formula	symmetry	method	result
MgTaF6	C2/m	DFT-r2SCAN	mean combined spin moment of each Ta atom and the polarization it induces 1 μB
In3Bi	P4/mmm, tetragonal	r²SCAN+rVV10	colour parameter L* 91; a* value 1; b* -1; chroma in the CIE L*a*b* colour space 1
Ta14NbMo	Cmmm, orthorhombic	DFT-r2SCAN	average QTAIM charge of Ta 0.04 e; average QTAIM charge of Nb 0.14 e; average QTAIM charge of Mo -0.68 e
Ba2PtAu2	C2/m, monoclinic	DFT-r2SCAN	5p orbital population per Ba atom (occupied states) 6.0; occupied Ba 5p band centre relative to E_F -13.89 eV; 5d orbital population per Pt atom (occupied states) 9.5; occupied Pt 5d band centre relative to E_F -2.44 eV; 5d orbital population per Au atom (occupied states) 9.8; occupied Au 5d band centre relative to E_F -4.48 eV
Na2CuH3	Cmce, orthorhombic	DFT-r2SCAN	calculated band gap 2.89 eV
Ca3Au4Ge4	Immm, orthorhombic	DFT-r2SCAN	5d orbital population per Au atom (occupied states) 9.7; occupied Au 5d band centre relative to E_F -5.08 eV; 4s orbital population per Ge atom (occupied states) 1.6; occupied Ge 4s band centre relative to E_F -8.75 eV; 4p orbital population per Ge atom (occupied states) 3.5; occupied Ge 4p band centre relative to E_F -2.99 eV
BiMgF5	C2/c, monoclinic	DFT-r2SCAN	energy above the convex hull 61 meV atom⁻¹; E_coh 4.27 eV per atom; crystal density 5.19 g cm⁻³; energy of formation including the spin-orbit interaction -2.987 eV per atom
PuWO6	R-3	DFT-r2SCAN	energy above the convex hull 168 meV atom⁻¹; E_coh 5.87 eV per atom; crystal density 7.50 g cm⁻³; energy of formation including the spin-orbit interaction -2.386 eV per atom
RbYTe2	P63/mmc, hexagonal	r²SCAN+rVV10	4p orbital population per Rb atom (occupied states) 6.0; occupied Rb 4p band centre relative to the VBM -11.20 eV; 4d orbital population per Y atom (occupied states) 1.8; 5s orbital population per Te atom (occupied states) 1.7; occupied Te 5s band centre relative to the VBM -10.01 eV; 5p orbital population per Te atom (occupied states) 4.9
CdSb6S8I4	P-1, triclinic	r²SCAN+rVV10	effective mass m_n* for electrons 7° away from [011] 0.24 m₀; effective mass m_n* for electrons 17° away from [1−10] 0.31 m₀; effective mass m_n* for electrons 14° away from [11−1] 0.58 m₀
Ba3Ta2MoO9	P-3m1, trigonal	DFT-HSE06	calculated bandgap E_g for a single spin orientation 2.27 eV
Ba2CuAu	Pmc21, orthorhombic	DFT-r2SCAN	colour parameter L* 78; a* value -1; b* 12; chroma in the CIE L*a*b* colour space 12
VNi9Ge2	P4/mmm, tetragonal	DFT-r2SCAN	colour parameter L* 85; a* value -2; b* 4; chroma in the CIE L*a*b* colour space 5
CaScPd2Ga2	P-3m1, trigonal	DFT-r2SCAN	compression modulus 77 GPa
CuC10N2H6I4Cl2	P-1, triclinic	r²SCAN+rVV10	3d orbital population per Cu atom (occupied states) 9.3; occupied Cu 3d band centre relative to the VBM -2.49 eV; 2p orbital population per C atom (occupied states) 2.7; occupied C 2p band centre relative to the VBM -5.38 eV; 2p orbital population per N atom (occupied states) 3.4; occupied N 2p band centre relative to the VBM -5.44 eV
C13H9ClF5N	Pc	r²SCAN+rVV10	hole effective mass along the c axis 21 m₀; m_h* along b 22 m₀
C13H10Ag3As2NO5	P-1, triclinic	r²SCAN+rVV10	cell volume per atom 11.6 Å³ per atom
SrAu3	Pmmm	DFT-r2SCAN	imaginary part of the dielectric constant due to interband transitions at 3 eV 5.3; imaginary part of the dielectric constant due to interband transitions at 5 eV 4.2
Pr7Ni3	P63mc, hexagonal	DFT-r2SCAN	free-carrier plasma frequency 1.81 eV; r.m.s. Fermi speed 1.90 ×10⁵ m/s; ρ·λ 30.4 ×10⁻¹⁶ Ω m²; smallest principal plasma frequency 1.70 eV; largest principal plasma frequency 2.02 eV; ρλ product along the best axis 24.8 ×10⁻¹⁶ Ω m²
K2LiSbBr6	R-3, rhombohedral	r²SCAN+rVV10	CBM effective mass 0.95 m₀
UCoAl4	P-62m, hexagonal	DFT-r2SCAN	real part of the relative permittivity at 633 nm -0.95; ε_2 at 633 nm 26
Sc2InSb	I-4m2	DFT-r2SCAN	average QTAIM atomic volume of Sc 13.2 Å3; average QTAIM atomic volume of In 30.4 Å3; average QTAIM atomic volume of Sb 34.2 Å3
Pr2MoTe4O14	P-1, triclinic	r²SCAN shifted to the HSE06 gap	n_∞ 2.01; ε_∞ 4.03; real refractive index (589 nm) 2.06; long-wavelength Δn 0.092; refractive-index anisotropy at 589 nm 0.100; V-number 27
ZnCoO3	P-1, triclinic	r²SCAN+U	maximum sphere-projected spin moment 0.92 μB
Mg2Zn2Al	P4/mbm, tetragonal	DFT-r2SCAN	Mg-site V_zz 0.65 ×10²¹ V/m²; EFG asymmetry parameter η at the Mg site 0.15; magnitude of e²qQ/h at the Mg site 3.11 MHz; highest Mg NQR frequency 0.930 MHz; Zn-site V_zz -1.56 ×10²¹ V/m²; EFG asymmetry parameter η at the Zn site 0.86
RbKNa2O2	P-3m1	DFT-r2SCAN	CBM effective mass 0.38 m₀
RbHgCl2F	P21/m	DFT-HSE06	calculated direct band gap 3.79 eV; calculated band gap including spin-orbit coupling 3.78 eV; calculated minimum vertical band gap in the presence of SOC 3.79 eV
Sc6MnSb2	P-62m, hexagonal	DFT-r2SCAN	calculated band gap including spin-orbit coupling 0.00 eV
Sc2Rh5Si3	Cmc21, orthorhombic	DFT-r2SCAN	ρλ along the worst axis 169 ×10⁻¹⁶ Ω m²
FePd3Pt2	P21/m, monoclinic	DFT-r2SCAN	Fe atomic magnetic moment μ(Fe) 3.48 μB
Ni3Mn2Nb(PO4)6	P1, triclinic	r²SCAN+U	stiffness coefficient c45 7.6 GPa; stiffness coefficient c46 -0.6 GPa; stiffness coefficient c56 8.3 GPa
Ti2Ir3Pt3	Pmmm, orthorhombic	DFT-r2SCAN	ρλ along the worst axis 15.8 ×10⁻¹⁶ Ω m²